Calculated properties

Calculations on a Zn atom (bonded to 4 O; 3.61 Å from the defect) at an O vacancy holding one H (charge -1; as H on metal; the missing O was bonded to 1 In, 1 Ga and 2 Zn; nearest metals Zn at 1.7 Å, Zn at 1.8 Å, Ga at 1.8 Å, In at 2.6 Å and Zn at 3.3 Å) in a-InGaZnO₄ (cooling rate 270 K/ps) with HSE06 on r2SCAN geometries (remark: such values missed their lab check; a learned potential made the glass; it may ionize in a larger cell; metals trap two of the electrons, and in HSE06 such forms are almost never as stable as charge +1) yield a quadrupole coupling C_Q of ⁶⁷Zn of 19.6 MHz.

Calculations on a Zn atom (bonded to 4 O at 1.95 to 2.01 Å) in amorphous In-Ga-Zn oxide (In:Ga:Zn = 1:3:6) (defect-free, quenched sample 2) with r2SCAN with semicore states (remark: such values missed their lab check; a learned potential made the glass) yield a quadrupole coupling C_Q of ⁶⁷Zn of 20.3 MHz.

With LAK on r2SCAN geometries, we obtain for a Zn atom (bonded to 4 O at 1.94 to 2.12 Å) in amorphous In-Ga-Zn-O (In:Ga:Zn = 5:1:6) (defect-free, quenched sample 4) (remark: such values missed their lab check; a learned potential made the glass) a quadrupole coupling C_Q of ⁶⁷Zn of 26.3 MHz.

Calculations on a Zn atom (bonded to 4 O; 3.42 Å from the defect) at an O vacancy holding one H (charge +1; as H on metal; the missing O was bonded to 1 Ga and 2 Zn; nearest metals Ga at 1.7 Å, Zn at 1.9 Å, Zn at 2.9 Å, Ga at 3.4 Å and Zn at 3.4 Å) in amorphous In-Ga-Zn-O (In:Ga:Zn = 1:1:4) with HSE06 on r2SCAN geometries (remark: such values missed their lab check; a learned potential made the glass) yield a quadrupole coupling C_Q of ⁶⁷Zn of -18.9 MHz.

Calculations on a Zn atom (bonded to 4 O; 3.87 Å from the defect) at an O vacancy holding one H (charge +1; as H on metal; the missing O was bonded to 2 In and 2 Zn; nearest metals Zn at 1.8 Å, Zn at 2.3 Å, In at 2.5 Å, In at 2.6 Å and Zn at 2.8 Å) in amorphous indium-zinc oxide (1:3 In:Zn) with HSE06 on r2SCAN geometries (remark: such values missed their lab check; a learned potential made the glass) yield a quadrupole coupling C_Q of ⁶⁷Zn of 17.1 MHz.